CuPtSn8 (C222) was studied in DFT (r2SCAN), where its lattice constant a equals 6.387 angstrom, its b lattice parameter equals 11.71 angstrom, its cell parameter along the c axis equals 6.411 angstrom, its density ρ equals 8.367 g/cm^3 and its average nearest-neighbour interatomic distance equals 2.782 angstrom.
La2Rh4NiPdB2 (I4/mmm) (-3% uniaxial deformation along [001]) was studied in DFT (r2SCAN), where its average Poisson strain equals 0.840 %.
Within r2SCANh+SOC, MgHg6Se5Te2 (R3m) (remark: doubtful: the gap is so narrow that the bands may be crossed or inverted) is found to have a computed electronic band gap of 0.12 eV.
Ge8SiC (Imm2) (-1.2% isotropic strain within the (001) plane) was studied in PET-OMAD-S (machine-learned potential) (remark: without LO-TO splitting), where its highest-frequency Γ mode without LO–TO splitting equals 512 1/cm.